Formula, Space group, Case, Functional, Result, measured
chalcopyrite CdSnP2, I-42d, "temperature: 300, grain: 1", r2SCAN+rVV10, "largest principal value of the r2SCAN BTE lattice thermal conductivity tensor at 300 K 16.98 W/(m·K); r2SCAN-BTE orientationally averaged lattice thermal conductivity at 300 K in the isotopically pure limit 17.62 W/(m·K); proportion of heat-carrying phonon scattering due to four-phonon interactions in an r2SCAN BTE calculation at 300 K 18.5 %; r2SCAN BTE mean free path Λ_50 at 50% thermal conductivity accumulation at 300 K 313.7 nm; κ_L along a at 300 K (BTE, r2SCAN) 16.77 W/(m·K); b-axis lattice thermal conductivity at 300 K from the Boltzmann transport equation with r2SCAN 16.77 W/(m·K)", "thermal conductivity = 14 W/(m K) (chalcopyrite, 300 K)"
monoclinic Ga2Se3, -, -, r2SCAN, largest principal value of the r2SCAN BTE lattice thermal conductivity tensor at 300 K 6.43 W/(m·K), -
AgCdInS3, "Cm, monoclinic", -, r2SCAN+rVV10, largest principal value of the r2SCAN BTE lattice thermal conductivity tensor at 300 K 1.50 W/(m·K), -
SrInAlTe4, "P4/nbm, tetragonal", -, r2SCAN, largest principal value of the r2SCAN BTE lattice thermal conductivity tensor at 300 K 2.30 W/(m·K), -
Be2Si2As3P, C2, -, r2SCAN, largest principal value of the r2SCAN BTE lattice thermal conductivity tensor at 300 K 93.19 W/(m·K), -
HfSnO4, "Cmmm, orthorhombic", -, r2SCAN, largest principal value of the r2SCAN BTE lattice thermal conductivity tensor at 300 K 46.83 W/(m·K), -
Zn3Hf2O7, "Cmc2_1, orthorhombic", -, r2SCAN, largest principal value of the r2SCAN BTE lattice thermal conductivity tensor at 300 K 3.41 W/(m·K), -
K2ThTe3, C2/m, -, r2SCAN, largest principal value of the r2SCAN BTE lattice thermal conductivity tensor at 300 K 1.39 W/(m·K), -
InAlN2, Pna21, -, r2SCAN, largest principal value of the r2SCAN BTE lattice thermal conductivity tensor at 300 K 53.87 W/(m·K); relative increase in r²SCAN κ_lat at T = 300 K on removing phonon-isotope scattering 0.48 %, -
BaMgO2, "P3_121, trigonal", -, r2SCAN, largest principal value of the r2SCAN BTE lattice thermal conductivity tensor at 300 K 4.40 W/(m·K), -
BeCdGe2As4, I-4, -, r2SCAN, largest principal value of the r2SCAN BTE lattice thermal conductivity tensor at 300 K 15.18 W/(m·K), -
Ca2Nb2O7, "P-1, triclinic", -, r2SCAN, largest principal value of the r2SCAN BTE lattice thermal conductivity tensor at 300 K 3.00 W/(m·K), -
zinc-blende GaP, "F-43m, cubic", -, r2SCAN, largest principal value of the r2SCAN BTE lattice thermal conductivity tensor at 300 K 102.09 W/(m·K); relative increase in r²SCAN κ_lat at T = 300 K on removing phonon-isotope scattering 10.75 %, -
beta-Ge3N4, P63/m, -, r2SCAN, largest principal value of the r2SCAN BTE lattice thermal conductivity tensor at 300 K 104.31 W/(m·K), -
GaAl7N8, "Cm, monoclinic", -, r2SCAN, largest principal value of the r2SCAN BTE lattice thermal conductivity tensor at 300 K 147.10 W/(m·K), -
Mg2Ge3O8, P63mc, temperature: 300, r2SCAN, "largest principal value of the r2SCAN BTE lattice thermal conductivity tensor at 300 K 15.47 W/(m·K); r2SCAN-BTE orientationally averaged lattice thermal conductivity at 300 K in the isotopically pure limit 13.77 W/(m·K); proportion of heat-carrying phonon scattering due to four-phonon interactions in an r2SCAN BTE calculation at 300 K 2.0 %; r2SCAN BTE mean free path Λ_50 at 50% thermal conductivity accumulation at 300 K 61.5 nm; κ_L along a at 300 K (BTE, r2SCAN) 15.47 W/(m·K); b-axis lattice thermal conductivity at 300 K from the Boltzmann transport equation with r2SCAN 15.47 W/(m·K)", -
Cu2ZnSnTe3Se, "P1, triclinic", temperature: 300, r2SCAN, "largest principal value of the r2SCAN BTE lattice thermal conductivity tensor at 300 K 7.54 W/(m·K); r2SCAN-BTE orientationally averaged lattice thermal conductivity at 300 K in the isotopically pure limit 7.42 W/(m·K); proportion of heat-carrying phonon scattering due to four-phonon interactions in an r2SCAN BTE calculation at 300 K 14.3 %; r2SCAN BTE mean free path Λ_50 at 50% thermal conductivity accumulation at 300 K 129.4 nm; κ_L along a at 300 K (BTE, r2SCAN) 7.43 W/(m·K); b-axis lattice thermal conductivity at 300 K from the Boltzmann transport equation with r2SCAN 7.24 W/(m·K)", -
BaRh2Si9, "C2/c, monoclinic", -, r2SCAN, largest principal value of the r2SCAN BTE lattice thermal conductivity tensor at 300 K 7.19 W/(m·K), -
zinc-blende ZnTe, -, temperature: 300, r2SCAN+rVV10, "largest principal value of the r2SCAN BTE lattice thermal conductivity tensor at 300 K 20.55 W/(m·K); r2SCAN-BTE orientationally averaged lattice thermal conductivity at 300 K in the isotopically pure limit 21.49 W/(m·K); proportion of heat-carrying phonon scattering due to four-phonon interactions in an r2SCAN BTE calculation at 300 K 26.8 %; r2SCAN BTE mean free path Λ_50 at 50% thermal conductivity accumulation at 300 K 451.9 nm; κ_L along a at 300 K (BTE, r2SCAN) 20.55 W/(m·K); b-axis lattice thermal conductivity at 300 K from the Boltzmann transport equation with r2SCAN 20.55 W/(m·K)", "thermal conductivity = 0.18 W/(cm K), or 18 W/(m K) (300 K, lattice part)"
Mg3Se2S, "Cc, monoclinic", -, r2SCAN, largest principal value of the r2SCAN BTE lattice thermal conductivity tensor at 300 K 14.16 W/(m·K), -
wolframite InTaO4, P2/c, -, r2SCAN, largest principal value of the r2SCAN BTE lattice thermal conductivity tensor at 300 K 16.01 W/(m·K), -
Ag2MgSiTeS3, "Cm, monoclinic", -, r2SCAN, largest principal value of the r2SCAN BTE lattice thermal conductivity tensor at 300 K 1.13 W/(m·K), -
AlSiP, "R3m, rhombohedral", -, r2SCAN, largest principal value of the r2SCAN BTE lattice thermal conductivity tensor at 300 K 90.15 W/(m·K), -
Cu2GaAlSe4, "I-4, tetragonal", -, r2SCAN, largest principal value of the r2SCAN BTE lattice thermal conductivity tensor at 300 K 6.83 W/(m·K), -